Computed values

According to vdW-DF2, N2O adsorbed on bare Ti(0001) (coverage 0.84 per nm², intact) (remark: the same calculation in r2SCAN+rVV10 missed its lab check; at best metastable, as a reacted form is lower in r2SCAN+rVV10) has an adsorption energy (negative if bound) of -4.26 eV. According to ωB97M-V/SMD//B3LYP-D4 with no outer waters, the aqueous conversion of [MoO2F(OH)(H2O)2] (distorted octahedral, singlet) to [MoO2F(OH)] (tetrahedral, singlet) (mass-balanced with liquid-phase water) (remark: not checked against measurements) has a standard Gibbs energy change at 25 °C of 7.9 kJ/mol. At the rev-vdW-DF2 level, 2-dimethylaminoethanol adsorbed on bare Cu(111) (intact molecule, surface coverage 1.14 nm^-2) shows a shortest bond from adsorbate N to surface Cu of 2.27 Å. At the scalar-relativistic LDA level, an isolated pair of neutral Nb and Pt atoms (lowest electronic state found, relative to the separate atoms) (remark: not checked against measurements) shows an interaction energy (0.8 Å apart) of 665.2 eV, an interaction energy (0.9 Å apart) of 394.8 eV and an interaction energy (1 Å apart) of 237.2 eV. According to r2SCAN meta-GGA, slip by 1/2[1-10] on (111) in cubic Ir₃Ta (Pm3̄m) (d = 2.25 Å between the atomic planes on either side of the cut) (remark: not checked against measurements) has a unstable stacking fault energy (relaxed only along the normal) of 1854 mJ/m², a fraction of the slip at the energy's maximum (relaxed only along the normal) of 0.53, a greatest restoring stress (relaxed only along the normal) of 21.25 GPa and a fault energy after the whole slip (relaxed only along the normal) of 905 mJ/m². At the optB86b-vdW level, an antiparallel bilayer of CdI2-type PbCl2 on InSe in AbbA BaC stacking (site order bottom to top, uppercase = anion, coherently strained layers) (remark: not checked against measurements) shows an electrostatic potential step (vacuum above minus below) of 47.4 mV, an interlayer shear mode of rigid layers of 13.4 cm-1 and an interlayer breathing mode of rigid layers of 24.6 cm-1. According to RPBE//rev-vdW-DF2, the reaction Rh(acac)(cod)(g) → Rh(s) + CH2CO(g) + 5 C2H2(g) + CO(g) + 7/2 H2(g) (acac: acetylacetonate, cod: 1,5-cyclooctadiene) (remark: this method missed its lab check, putting depositions too far uphill) has an electronic reaction energy of 13.68 eV, a reaction free energy with each gas at 1 bar (200 °C) of 5.12 eV, a reaction free energy with each gas at 1 bar (300 °C) of 3.62 eV and a reaction free energy with each gas at 1 bar (400 °C) of 2.12 eV. At the r2SCAN meta-GGA level, B at an interstitial site in GaAs (in the lowest-energy configuration along its migration path) (remark: a rival form or path lies close; this method missed its lab check) shows a relaxation volume (charge -1, Fermi level at the valence band top) of 13.3 Å³ and a relaxation volume (charge -1, Fermi level at the conduction band bottom) of -4.4 Å³. According to RPBE on r2SCAN geometries, Sn on the Al site in tetragonal TiAl₃ (I4/mmm) (most favorable crystallographically distinct site, rich conditions limited only by the pure elements or spontaneous vacancies, no other intermetallics or compounds included) (remark: not checked against measurements) has a solution energy (Ti-rich, Sn from bulk Sn) of -0.10 eV and a solution energy (Al-rich, Sn from bulk Sn) of 0.42 eV. At the ωB97M(2)//PBE0-D3(BJ) level, the gas-phase reaction FeCpEt(CO)2 → FeEt(CO)2 + Cp (remark: not checked against measurements; far from the other functionals) shows a bond dissociation enthalpy at 298 K of 424.0 kJ/mol. At the transition-state theory on optB88-vdW//r2SCAN+rVV10 level, the reaction RuCpEt(CO)2 → RuC9H10O2* (in which the surface's Si-N bond parts; RuCpEt(CO)2 = dicarbonyl(cyclopentadienyl)(ethyl)ruthenium) at a full inhibitor layer of acetic acid (bound by AcOH + NH2* → C2H3O2* + NH3; 4.3 per nm²) on amorphous Si3N4 with 4.3 NH2 and 4.3 NH per nm² (1.16 nm² cell, gas at 10 Pa) (remark: not checked against measurements; its edge-sharing tetrahedra may be unusually reactive; one patch of a glass that a learned potential made; the product can fall back, so it assumes a further step that takes 1 s; the slab has a lower form; with estimated vibrations) shows a log10 of the net rate per site in s⁻¹, ignoring competing reactions (150 °C) of -13.4, a log10 of the net rate per site in s⁻¹, ignoring competing reactions (250 °C) of -11.6 and a log10 of the net rate per site in s⁻¹, ignoring competing reactions (350 °C) of -11.7. According to r2SCAN meta-GGA, O diffusion along the Σ13 (31-40)[0001] symmetric tilt grain boundary in hcp Ru (remark: this method missed its lab check) has a segregation energy from its most stable site in bulk Ru (negative if bound) of -1.84 eV. At the r2SCAN meta-GGA level, a free-standing 1.78 nm thick (111) film of cubic Ir (Fm3̄m) (8 atomic planes, ordered array of 7.8 N adatoms per nm² on the upper surface) (remark: the adsorbed layer is unstable against desorbing as molecules) shows a relaxed interlayer spacing (layers 1 and 2 from the top) of 2.323 Å, a relaxed interlayer spacing (layers 2 and 3 from the top) of 2.195 Å and a relaxed interlayer spacing (layers 3 and 4 from the top) of 2.229 Å. At the PBEsol on rescaled r2SCAN geometries level, a free-standing 1.89 nm thick (111) film of Al3Sc (Pm-3m) (8 atomic layers) (remark: this method missed its lab check on elements' work functions) shows a work function of 4.37 eV. At the r2SCAN meta-GGA level, cleavage through a sheet of Ni on Al sites in the (111) plane of cubic Al (Fm3̄m) (nickel sheet concentration 3.63/nm², equivalent to 1 in every 4 primitive planar cells, neutral supercell, split at an interlayer distance of 2.30 Å) shows a traction (at a rigid opening of 0.25 Å) of 12.7 GPa, a traction (at a rigid opening of 0.45 Å) of 15.8 GPa, a traction (at a rigid opening of 0.5 Å) of 16.0 GPa, a traction (at a rigid opening of 0.65 Å) of 15.2 GPa, a traction (at a rigid opening of 0.9 Å) of 12.1 GPa and a traction (at a rigid opening of 1.4 Å) of 6.62 GPa. At the HSE06 hybrid DFT level, a substitutional W impurity in cubic diamond (C) shows a highest stable charge of 2 e and a lowest stable charge of -1 e. According to rev-vdW-DF2, the band of the Hf-O stretch of OH bonded to Hf (the 3rd highest in wavenumber of 3 such; 2 modes per cell) at the reacting site before the step Hf-O-H* + SiCl4 → Hf-O-SiCl3* + HCl (earlier: HfCl4 binds at O-H and loses Cl as HCl, then H2O replaces the grafted group's Cl with OH, releasing HCl (three times)) on α-cristobalite SiO₂(101) with a single-silanol density of 4.9 nm⁻² (cell area 1.6 nm²) (remark: not checked against measurements) has an infrared intensity (per cell, field normal to the surface) of 6.2 km/mol. At the r2SCAN ΔSCF on r2SCAN+rVV10 geometries level, an O atom (bonded to C, and to Al and Ru of the surface) of intact adsorbed HCHO on pristine RuAl(110) (coverage = 1.00/nm2) (remark: not checked against measurements) shows a core-level O 1s binding-energy shift (relative to O bonded to C in gaseous HCHO, after adding the adsorbate-free surface's work function) of -3.58 eV, an initial-state part of the O 1s shift (relative to O bonded to C in gaseous HCHO, after adding the adsorbate-free surface's work function) of 0.89 eV and a final-state (screening) part of the O 1s shift (relative to O bonded to C in gaseous HCHO, after adding the adsorbate-free surface's work function) of -4.47 eV. At the HISS level, interstitial H in amorphous In-Ga oxide (In:Ga = 2:1) (Fermi level at the conduction band minimum, against ½H2) (remark: a learned potential made the glass; not checked against measurements) shows a standard deviation over sites of the formation energy (charge +1) of 0.24 eV and a standard deviation over sites of the formation energy (charge -1, counting only the hydride at -1) of 0.39 eV. At the PBEsol ΔSCF on r2SCAN+rVV10 geometries level, a Zn atom (in C2H5Zn; bonded to C, and to 3 Si and 2 Co of the surface) of reacted ZnEt2 (split into C2H5Zn (on Co and Si) and C2H5 (on Si)) on adsorbate-free (111) surface of CoSi₂ with Si/Co/Si as its top three atomic layers (coverage = 0.91/nm2) (remark: its lab check passed, but had no case like this; its calibration, in a metal, may not carry over; other products may be lower) shows a core-level Zn 2p3/2 binding energy (from the Fermi level, calibrated to one measured line) of 1020.92 eV. At the r2SCAN meta-GGA level, a Ga atom (bonded to 4 O; 2.29 Å from the defect) at interstitial H (charge +1; as a hydroxyl; nearest metals Ga at 2.3 Å, In at 2.5 Å, Ga at 2.7 Å, Ga at 2.8 Å and In at 3.1 Å) in amorphous In-Ga oxide (In:Ga = 1:2) (remark: such values missed their lab check; a learned potential made the glass) shows a quadrupole coupling C_Q of ⁷¹Ga of -9.2 MHz and a field-gradient asymmetry η of 0.77. At the RPBE level, S replacing Sc at the coincidence heterointerface of Al₃Sc(111) and the N-terminated (0001) face of WC-prototype TaN (areal solute density 1/0.87 nm⁻², commensurate 1:4 surface cells, θ = 0°, ε(TaN) = -1.6%, -1.6%) (remark: the same calculation in r2SCAN missed its lab check; an idealized interface, with no sites tried inside the TaN; the conductor would break within itself first; the fracture surfaces are metastable) shows a Rice-Wang change in the work of separation per solute atom (negative if embrittling) (solute on the Al3Sc fracture surface) of -1.03 eV. According to r2SCAN+rVV10, the reaction Ga-O + H2O → Ga-OH + H-O of one molecule with one Ga-O bond in amorphous Ga2O3 (at one 1.84 Å bond picked as typical, with the attacked Ga bonded to 5 O, and the leaving O to 3 Ga at angles of 99° and 129° to the bond) (remark: a learned potential made the glass; other bonds change too) has a zero-point correction to the energy of the molecule beside the bond before it reacts (relative to the free gas and the empty glass) of 0.12 eV. At the r2SCAN meta-GGA level, Ga on the Al site in alpha-Al₂O₃ (R3̄c) shows a distance from the Ga atom to its nearest neighbour, O (charge 0) of 1.89 Å, a displacement of the Ga atom from the lattice site (charge 0) of 0.05 Å, a distance from the Ga atom to its nearest neighbour, O (charge -2) of 2.10 Å and a displacement of the Ga atom from the lattice site (charge -2) of 0.50 Å.